crystal; case; theory; remark; result
aqueous-phase reaction of OH⁻ with SiH2(SiH3)-SiH3 (Si cluster model) that breaks the Si-Si bond; no added explicit waters, c(etchant) = 1 mol dm⁻³, via an associative pathway; PBE0-D3(BJ)/SMD//B3LYP-D4; "this method missed its lab check; with so few waters the separated reactants lie too high, so the etchant seems too reactive"; "G(reactant complex) − G(separated reactants) at 25 °C 15.6 kJ/mol; free energy of the Si–O bond-forming transition state TS1 relative to the isolated reactants at 25 °C 32.3 kJ/mol; ΔG of the first intermediate (adduct) vs. separated reactants at 25 °C -21.5 kJ/mol; Gibbs free energy change at 25 °C from the separated reactants to the second intermediate, with the bond broken and a new group bonded to the central atom -21.7 kJ/mol; Gibbs free energy of TS3 (H transfer) relative to the separated reactants at 25 °C -14.4 kJ/mol; G(product complex) − G(separated reactants) at 25 °C -73.9 kJ/mol"
aqueous reaction Si(NHSiH3)F2-NHSiH3 + HF + HCl (Si–N cleavage, silicon nitride cluster model); associative mechanism, 3 additional explicit waters, preformed etchant complex at 1 mol/L; r2SCAN-D4/SMD//B3LYP-D4; this method missed its lab check; "G(reactant complex) − G(separated reactants) at 25 °C 25.0 kJ/mol; first transition-state free energy with respect to infinitely separated reactants (silicon–fluorine bond formation and hydrogen transfer, 25 °C) 39.4 kJ/mol; ΔG of the first intermediate (adduct) vs. separated reactants at 25 °C -15.6 kJ/mol; G(INT2, adduct) − G(separated reactants) at 25 °C -15.1 kJ/mol; ΔG(separated reactants → TS2) at 25 °C with 2 H transfers in TS2 -6.2 kJ/mol; relative free energy ΔG of the adduct INT3 at 25 °C with the separated reactants as reference -11.4 kJ/mol"
wet-chemical step in which aqueous OH⁻ breaks the Si-Br bond on post-halogen-etch silicon (modeled as the cluster Si(SiH3)3-Br); etchant at 1 mol/L, no additional explicit waters, direct adduct-free path; r2SCAN-D4/SMD//B3LYP-D4; "this method missed its lab check; with so few waters the separated reactants lie too high, so the etchant seems too reactive"; "G(reactant complex) − G(separated reactants) at 25 °C 15.4 kJ/mol; G(product complex) − G(separated reactants) at 25 °C -142.2 kJ/mol"
Si–Si bond cleavage by water in the Si cluster model SiH2(SiH3)-SiH3 in the aqueous phase; in water alone, 1 additional explicit solvent water, direct route with no adduct; r2SCAN-D4/SMD//B3LYP-D4; this method missed its lab check; "G(reactant complex) − G(separated reactants) at 25 °C 19.6 kJ/mol; TS Gibbs energy relative to the separated reactants at 25 °C (Si-O formation, Si-Si rupture, H transfer) 154.2 kJ/mol; G(product complex) − G(separated reactants) at 25 °C -37.2 kJ/mol"
breaking of the Sc-N bond in a cluster model of ScN, ScCl2(H2O)-NHSc(OH)2(H2O), on reaction with HCl in the aqueous phase; 1 M pre-complexed etchant, +3 explicit H2O, new metal-ligand bond forms first; PBE0-D3(BJ)/SMD//B3LYP-D4; "this method missed its lab check; includes the metal's uptake of water; the metal may hold too few waters; forms with a further bridge, which can be much lower, were left out"; "G(reactant complex) − G(separated reactants) at 25 °C -104.1 kJ/mol; free energy of the Sc–Cl bond-forming transition state TS1 relative to the isolated reactants at 25 °C -75.7 kJ/mol; Gibbs free energy of the intermediate (bond intact, new non-water ligand on the metal) relative to the separated reactants at 25 °C -118.1 kJ/mol; Gibbs energy of the Sc–N cleavage/H-transfer transition state TS2 at 25 °C relative to the reactants at infinite separation -57.1 kJ/mol; G(product complex) − G(separated reactants) at 25 °C -162.8 kJ/mol"
aqueous etch step in which H2O cleaves the Ge-Ge bond of Ge(OH)3-GeH3 (cluster model of Ge) with assistance from NH3; 3 added explicit waters, c(etchant) = 1 mol/L, along the associative path; ωB97M-V/SMD//B3LYP-D4; this method missed its lab check; "G(reactant complex) − G(separated reactants) at 25 °C 22.4 kJ/mol; first transition-state free energy with respect to infinitely separated reactants (germanium–oxygen bond formation and hydrogen transfer, 25 °C) 48.1 kJ/mol; ΔG of the first intermediate (adduct) vs. separated reactants at 25 °C 40.7 kJ/mol; ΔG(TS2, Ge–Ge cleavage) vs. separated reactants at 25 °C 101.9 kJ/mol; Gibbs free energy change at 25 °C from the separated reactants to the second intermediate, with the bond broken and a new group bonded to the central atom 97.6 kJ/mol; Gibbs free energy of TS3 (H transfer) relative to the separated reactants at 25 °C 112.0 kJ/mol"
the aqueous cleavage of the Si-N bond of Si(NHSiH3)2(NH2)-NH2 (a cluster model of silicon nitride) by HF with HCl; 3 further explicit waters, etchant at 1 mol/L, its parts already together, associative path; ωB97M-V/SMD//B3LYP-D4; this method missed its lab check; "G(reactant complex) − G(separated reactants) at 25 °C -27.6 kJ/mol; free energy of the Si–F bond-forming transition state TS1 relative to the isolated reactants at 25 °C -18.4 kJ/mol; Gibbs free energy of the intermediate (adduct) relative to the separated reactants at 25 °C -116.2 kJ/mol; ΔG_TS2 relative to the free reactants (Si-N breaking, T = 25 °C) -62.6 kJ/mol; G(product complex) − G(separated reactants) at 25 °C -155.3 kJ/mol"
wet-etch reaction in which aqueous OH⁻ breaks the Ge-Ge bond of germanium modeled as a Ge(GeH3)2F-GeH3 cluster; 3 added explicit waters, c(etchant) = 1 mol/L, along the associative path; r2SCAN-D4/SMD//B3LYP-D4; this method missed its lab check; "G(reactant complex) − G(separated reactants) at 25 °C 22.9 kJ/mol; ΔG of the first intermediate (adduct) vs. separated reactants at 25 °C -5.2 kJ/mol; Gibbs free energy change at 25 °C from the separated reactants to the second intermediate, with the bond broken and a new group bonded to the central atom 61.2 kJ/mol; Gibbs free energy of TS3 (H transfer) relative to the separated reactants at 25 °C 68.8 kJ/mol; G(product complex) − G(separated reactants) at 25 °C 6.9 kJ/mol"
breaking of the Ge-O bond in a cluster model of GeO2, Ge(OH)3-OGe(OH)3, on reaction with H3PO4 in the aqueous phase; no added explicit waters, c(etchant) = 1 mol dm⁻³, via an associative pathway; ωB97M-V/C-PCM//B3LYP-D4; this method missed its lab check; "G(reactant complex) − G(separated reactants) at 25 °C -6.7 kJ/mol; first transition-state free energy with respect to infinitely separated reactants (germanium–oxygen bond formation and hydrogen transfer, 25 °C) 16.7 kJ/mol; Gibbs free energy of the intermediate (adduct) relative to the separated reactants at 25 °C 19.1 kJ/mol; ΔG_TS2 relative to the free reactants (Ge-O breaking, T = 25 °C) 20.8 kJ/mol; G(product complex) − G(separated reactants) at 25 °C 21.6 kJ/mol"
the aqueous oxidation of the Si-Ge bond of Si(GeH3)(SiH3)(OH)-GeH3 (a cluster model of SiGe) by H2O2; 3 further explicit waters, etchant at 1 mol/L, multistep oxidation; r2SCAN-D4/SMD//B3LYP-D4; this method missed its lab check; "G(reactant complex) − G(separated reactants) at 25 °C 15.0 kJ/mol; Gibbs free energy of the intermediate (adduct) relative to the separated reactants at 25 °C 61.2 kJ/mol; G(TS2) − G(separated reactants), Ge–O forms, Si–Ge breaks, O–O breaks, 4 H transfers, 25 °C 60.1 kJ/mol; G(product complex) − G(separated reactants) at 25 °C -423.8 kJ/mol"
Si–Si scission by aqueous N(CH3)4⁺/OH⁻ in SiH(SiH3)(OH)-SiH3 (Si cluster model); associative mechanism, 3 additional explicit waters, preformed etchant complex at 1 mol/L; PBE0-D3(BJ)/SMD//B3LYP-D4; this method missed its lab check; "G(reactant complex) − G(separated reactants) at 25 °C -22.4 kJ/mol; first transition-state free energy with respect to infinitely separated reactants (silicon–oxygen bond formation and hydrogen transfer, 25 °C) 35.4 kJ/mol; ΔG of the first intermediate (adduct) vs. separated reactants at 25 °C 12.2 kJ/mol; ΔG(TS2, Si–Si cleavage) vs. separated reactants at 25 °C 15.9 kJ/mol; Gibbs free energy change at 25 °C from the separated reactants to the second intermediate, with the bond broken and a new group bonded to the central atom -7.2 kJ/mol; Gibbs free energy of TS3 (H transfer) relative to the separated reactants at 25 °C -8.8 kJ/mol"
H2F3⁻-mediated cleavage of the Si-O bond of Si(OH)2F-OH in water; 3 added explicit waters, c(etchant) = 1 mol/L, along the associative path; DLPNO-CCSD(T)/CBS//B3LYP-D4 plus ωB97M-V/SMD solvation; this method missed its lab check; "G(reactant complex) − G(separated reactants) at 25 °C 6.7 kJ/mol; free energy of the Si–F bond-forming transition state TS1 relative to the isolated reactants at 25 °C 34.4 kJ/mol; ΔG of the first intermediate (adduct) vs. separated reactants at 25 °C 8.0 kJ/mol; ΔG(separated reactants → TS2) at 25 °C with 3 H transfers in TS2 32.9 kJ/mol; G(INT2, adduct) − G(separated reactants) at 25 °C 9.1 kJ/mol; G(TS3, Si-O breaking) − ΣG(isolated reactants) at 25 °C 14.2 kJ/mol"
aqueous-phase scission of the silicon–oxygen bond in Si(OSiH3)(OH)2-OH (a molecular model for SiO2) by the H2PO4⁻ ion; 3 added explicit waters, c(etchant) = 1 mol/L, along the associative path; r2SCAN-D4/SMD//B3LYP-D4; this method missed its lab check; "G(reactant complex) − G(separated reactants) at 25 °C -0.9 kJ/mol; free energy of the Si–O bond-forming transition state TS1 relative to the isolated reactants at 25 °C 38.2 kJ/mol; ΔG of the first intermediate (adduct) vs. separated reactants at 25 °C 27.0 kJ/mol; Gibbs energy ΔG of transition state 2 (transfer of hydrogen) relative to the infinitely separated reactants at 25 °C 37.6 kJ/mol; G(INT2, adduct) − G(separated reactants) at 25 °C 38.1 kJ/mol; G(TS3, Si-O breaking) − ΣG(isolated reactants) at 25 °C 44.6 kJ/mol"
the aqueous cleavage of the Ti-N bond of Ti(OH)3-NH2 (a cluster model of the oxidised surface of a nitride of Ti) by H3PO4; 3 further explicit waters, etchant at 1 mol/L, a path on which the metal first binds the new group; ωB97M-V/SMD//B3LYP-D4; "this method missed its lab check; includes the metal's uptake of water; the metal may hold too few waters"; "G(reactant complex) − G(separated reactants) at 25 °C -36.9 kJ/mol; Gibbs free energy of the intermediate (bond intact, new non-water ligand on the metal) relative to the separated reactants at 25 °C -61.1 kJ/mol; Gibbs energy of the Ti–N cleavage/H-transfer transition state TS2 at 25 °C relative to the reactants at infinite separation -17.4 kJ/mol; G(product complex) − G(separated reactants) at 25 °C -67.7 kJ/mol"
the aqueous oxidation of the Si-Si bond of Si(OH)3-SiH2SiH3 (a cluster model of silicon) by H2O2; 3 further explicit waters, etchant at 1 mol/L, multistep oxidation; LC-ωPBE-D3(BJ)/SMD//B3LYP-D4; this method missed its lab check; "G(reactant complex) − G(separated reactants) at 25 °C 22.9 kJ/mol; first transition-state free energy with respect to infinitely separated reactants (silicon–oxygen bond formation and hydrogen transfer, 25 °C) 71.0 kJ/mol; Gibbs free energy of the intermediate (adduct) relative to the separated reactants at 25 °C 75.0 kJ/mol; G_rel of TS2 (Si–O formation + Si–Si scission + O–O scission + H transfer, 25 °C, zero at isolated reactants) 130.5 kJ/mol; G(product complex) − G(separated reactants) at 25 °C -513.9 kJ/mol"
the aqueous cleavage of the Si-O bond of Si(OH)3-OSi(OH)2F (a cluster model of SiO2) by water; 3 further explicit waters, in pure water, associative path; LC-ωPBE-D3(BJ)/SMD//B3LYP-D4; this method missed its lab check; "G(reactant complex) − G(separated reactants) at 25 °C 1.8 kJ/mol; free energy of the Si–O bond-forming transition state TS1 relative to the isolated reactants at 25 °C 54.9 kJ/mol; ΔG of the first intermediate (adduct) vs. separated reactants at 25 °C 52.9 kJ/mol; G(INT2, adduct) − G(separated reactants) at 25 °C 73.4 kJ/mol; G(product complex) − G(separated reactants) at 25 °C 18.1 kJ/mol"
Si(CH3)3–NHSiH3 + H2O (aqueous Si–N cleavage assisted by NH3, SiCN cluster model); 3 added explicit waters, c(etchant) = 1 mol/L, along the associative path; ωB97M-V/C-PCM//B3LYP-D4; this method missed its lab check; "G(reactant complex) − G(separated reactants) at 25 °C 35.5 kJ/mol; free energy of the Si–O bond-forming transition state TS1 relative to the isolated reactants at 25 °C 127.2 kJ/mol; Gibbs free energy of the intermediate (adduct) relative to the separated reactants at 25 °C 118.5 kJ/mol; G(product complex) − G(separated reactants) at 25 °C -2.5 kJ/mol"
aqueous oxidation of the Si-Sb bond of SiH2(OH)-SbH2 (a cluster model of antimony-doped silicon) by H2O2 with F⁻; nonconcerted oxidation, 3 additional explicit H₂O, 1 M preformed etchant complex; ωB97M-V/SMD//B3LYP-D4; "this method missed its lab check; a structure keeps a stray imaginary mode"; G(reactant complex) − G(separated reactants) at 25 °C 7.1 kJ/mol
aqueous cleavage of the Si-Sb bond of Si(OH)3-SbH2 (a cluster model of antimony-doped silicon) by HF; 3 added explicit waters, c(etchant) = 1 mol/L, along the associative path; LC-ωPBE-D3(BJ)/SMD//B3LYP-D4; this method missed its lab check; "G(reactant complex) − G(separated reactants) at 25 °C 21.2 kJ/mol; ΔG(separated reactants → TS1) for Si-F formation with 2 H transfers at 25 °C 52.5 kJ/mol; ΔG of the first intermediate (adduct) vs. separated reactants at 25 °C 41.2 kJ/mol; ΔG_TS2 relative to the free reactants (Si-Sb breaking, T = 25 °C) 59.0 kJ/mol; Gibbs free energy change at 25 °C from the separated reactants to the second intermediate, with the bond broken and a new group bonded to the central atom 24.6 kJ/mol; Gibbs free energy of TS3 (H transfer) relative to the separated reactants at 25 °C 29.0 kJ/mol"
cleavage of the Nb–O bond by aqueous F⁻ in the NbO(OH)2-ONbO(OH)2 cluster model of Nb2O5; 3 additional explicit waters, etchant concentration 1 mol/L, via initial coordination of the entering group to the metal; ωB97M-V/SMD//B3LYP-D4; "this method missed its lab check; includes the metal's uptake of water; the metal may hold too few waters; forms with a further bridge, which can be much lower, were left out"; "G(reactant complex) − G(separated reactants) at 25 °C -21.1 kJ/mol; free energy of the Nb–F bond-forming transition state TS1 relative to the isolated reactants at 25 °C -16.8 kJ/mol; Gibbs free energy of the intermediate (bond intact, new non-water ligand on the metal) relative to the separated reactants at 25 °C -61.2 kJ/mol; G(product complex) − G(separated reactants) at 25 °C -27.9 kJ/mol"
Si-O bond breaking by aqueous N(CH3)4⁺ OH⁻ etchant in the Si(CH3)(OH)2-OSi(OH)3 cluster model of low-k carbon-doped oxide; associative mechanism, 3 additional explicit waters, preformed etchant complex at 1 mol/L; ωB97M-V/C-PCM//B3LYP-D4; this method missed its lab check; "G(reactant complex) − G(separated reactants) at 25 °C -42.7 kJ/mol; free energy of the Si–O bond-forming transition state TS1 relative to the isolated reactants at 25 °C 13.6 kJ/mol; Gibbs free energy of the intermediate (adduct) relative to the separated reactants at 25 °C -1.4 kJ/mol; ΔG_TS2 relative to the free reactants (Si-O breaking, T = 25 °C) 24.7 kJ/mol; G(product complex) − G(separated reactants) at 25 °C -30.3 kJ/mol"
In-P bond-breaking step in wet etching of InP (modeled by the In(OH)2(H2O)-PH2 cluster) by liquid water; hydrolysis in pure water, 3 additional explicit water molecules; LC-ωPBE-D3(BJ)/SMD//B3LYP-D4; "this method missed its lab check; includes the metal's uptake of water; the metal may hold too few waters"; "G(reactant complex) − G(separated reactants) at 25 °C -6.8 kJ/mol; G(product complex) − G(separated reactants) at 25 °C 20.0 kJ/mol"
Ge(GeH3)2(OH)-GeH3 as a germanium cluster model, Ge-Ge bond oxidized by H2O2(aq) with F⁻(aq); nonconcerted oxidation, 3 additional explicit H₂O, 1 M preformed etchant complex; ωB97M-V/SMD//B3LYP-D4; this method missed its lab check; "G(reactant complex) − G(separated reactants) at 25 °C 7.9 kJ/mol; Gibbs free energy of the intermediate (adduct) relative to the separated reactants at 25 °C 71.4 kJ/mol; G_rel of TS2 (Ge–O formation + Ge–Ge scission + O–O scission + H transfer, 25 °C, zero at isolated reactants) 129.1 kJ/mol; G(product complex) − G(separated reactants) at 25 °C -353.3 kJ/mol"
SiF3–NHCH3 + H3O⁺(aq) (Si–N acid hydrolysis, SiCN cluster model); 3 added explicit waters, c(etchant) = 1 mol/L, along the associative path; PBE0-D3(BJ)/SMD//B3LYP-D4; "this method missed its lab check; probably too high, as the hydronium must stay beside the bond"; "G(reactant complex) − G(separated reactants) at 25 °C 36.6 kJ/mol; free energy of the Si–O bond-forming transition state TS1 relative to the isolated reactants at 25 °C 45.1 kJ/mol; ΔG of the first intermediate (adduct) vs. separated reactants at 25 °C -18.4 kJ/mol; Gibbs energy ΔG of transition state 2 (transfer of hydrogen) relative to the infinitely separated reactants at 25 °C -20.0 kJ/mol; G(INT2, adduct) − G(separated reactants) at 25 °C -34.6 kJ/mol; TS3 free energy vs. free reactants (H transfer with Si-N bond rupture, 25 °C) 19.9 kJ/mol"
aqueous reaction Sn(OH)3-OSi(OH)3 + F⁻ (Sn–O cleavage, Sn silicate cluster model); 3 additional explicit waters, etchant concentration 1 mol/L, via initial coordination of the entering group to the metal; ωB97M-V/SMD//B3LYP-D4; "this method missed its lab check; includes the metal's uptake of water; the metal may hold too few waters; forms with a further bridge, which can be much lower, were left out"; "G(reactant complex) − G(separated reactants) at 25 °C -55.2 kJ/mol; ΔG(separated reactants → TS2) at 25 °C with 2 H transfers in TS2 -38.5 kJ/mol"
aluminum–oxygen bond rupture by the combined action of HF and H3O⁺ in water for the Al(OH)2(H2O)–OSi(OH)3 cluster representing aluminum silicate; 1 M pre-complexed etchant, +3 explicit H2O, new metal-ligand bond forms first; LC-ωPBE-D3(BJ)/SMD//B3LYP-D4; "this method missed its lab check; includes the metal's uptake of water; the metal may hold too few waters; forms with a further bridge, which can be much lower, were left out"; "G(reactant complex) − G(separated reactants) at 25 °C -61.4 kJ/mol; G(TS3, Al-O breaking) − ΣG(isolated reactants) at 25 °C -27.8 kJ/mol"
the aqueous cleavage of the Si-O bond of Si(SiH3)3-OH (a cluster model of silicon) by water (helped by H3PO4); 3 further explicit waters, etchant at 1 mol/L, direct path with no adduct; r2SCAN-D4/SMD//B3LYP-D4; this method missed its lab check; "G(reactant complex) − G(separated reactants) at 25 °C 11.2 kJ/mol; ΔG(separated reactants → TS, 25 °C) for concerted Si–O bond formation and cleavage with 2 H transfers 76.5 kJ/mol; G(product complex) − G(separated reactants) at 25 °C 13.2 kJ/mol"
the aqueous cleavage of the Ti-O bond of Ti(OH)3-OTi(OH)3 (a cluster model of TiO2) by OH⁻; 6 further explicit waters, etchant at 1 mol/L, hydrolysis; r2SCAN-D4/SMD//B3LYP-D4; "this method missed its lab check; includes the metal's uptake of water; the metal may hold too few waters; forms with a further bridge, which can be much lower, were left out"; "G(reactant complex) − G(separated reactants) at 25 °C -50.5 kJ/mol; ΔG(separated reactants → TS) at 25 °C for Ti–O rupture -12.1 kJ/mol; G(product complex) − G(separated reactants) at 25 °C -25.4 kJ/mol"
wet-etch step in which aqueous OH⁻ breaks the Ge-H bond of SiGe (modeled as the cluster Ge(GeH3)(SiH3)2-H); explicit solvation by 3 extra waters, 1 molar etchant, direct channel, not via an adduct; r2SCAN-D4/SMD//B3LYP-D4; this method missed its lab check; "G(reactant complex) − G(separated reactants) at 25 °C 32.2 kJ/mol; relative Gibbs free energy of the TS for Ge–O formation, Ge–H cleavage and H transfer at 25 °C (separated reactants = 0) 121.1 kJ/mol; G(product complex) − G(separated reactants) at 25 °C 18.9 kJ/mol"
aqueous Si(OSiH3)2(OH)-NHSiH3 + HF reaction (Si–N cleavage, silicon oxynitride cluster model); 3 added explicit waters, c(etchant) = 1 mol/L, along the associative path; LC-ωPBE-D3(BJ)/SMD//B3LYP-D4; this method missed its lab check; G(reactant complex) − G(separated reactants) at 25 °C 19.6 kJ/mol
the aqueous cleavage of the Si-O bond of Si(OH)F2-OSiH3 (a cluster model of SiO2) by HF; 4 further explicit waters, etchant at 1 mol/L, associative path; PBE0-D3(BJ)/SMD//B3LYP-D4; this method missed its lab check; "G(reactant complex) − G(separated reactants) at 25 °C 15.7 kJ/mol; first transition-state free energy with respect to infinitely separated reactants (silicon–fluorine bond formation and hydrogen transfer, 25 °C) 41.6 kJ/mol; Gibbs free energy of the intermediate (adduct) relative to the separated reactants at 25 °C 7.0 kJ/mol; Gibbs energy of the Si–O cleavage/H-transfer transition state TS2 at 25 °C relative to the reactants at infinite separation 38.4 kJ/mol; G(product complex) − G(separated reactants) at 25 °C 18.6 kJ/mol"
breaking of the Hf-O bond in a cluster model of HfO2, Hf(OH)3-OHf(OH)3, on reaction with H3PO4 in the aqueous phase; microsolvated with 1 extra explicit H₂O, c(etchant) = 1 mol L⁻¹, new group adds to the metal first; r2SCAN-D4/SMD//B3LYP-D4; "this method missed its lab check; includes the metal's uptake of water; the metal may hold too few waters; forms with a further bridge, which can be much lower, were left out"; "G(reactant complex) − G(separated reactants) at 25 °C -55.4 kJ/mol; Gibbs free energy of the first intermediate (bond intact, new non-water ligand on the metal) relative to the separated reactants at 25 °C -103.8 kJ/mol; Gibbs energy ΔG of transition state 2 (transfer of hydrogen) relative to the infinitely separated reactants at 25 °C -88.3 kJ/mol; ΔG of the second intermediate vs. separated reactants (bond intact, new ligand other than H2O on the metal, 25 °C) -99.4 kJ/mol; ΔG(TS3, Hf–O formation) vs. separated reactants at 25 °C -82.7 kJ/mol; Gibbs free energy of the third intermediate (bond intact, new non-water ligand on the metal) relative to the separated reactants at 25 °C -105.3 kJ/mol"